C at the Σ13(431)[-111] symmetric tilt GB in bcc Mo (at interstitial sites, 3.95 atoms nm⁻² of solute) was studied in r2SCAN (remark: the solute changed the boundary's structure), where its shortest C-Mo distance equals 2.17 Å, its shortest C-C distance equals 2.73 Å, its Bader charge of the C solute equals -1.38 e and its expansion normal to the boundary, relative to the clean one equals 0.05 Å.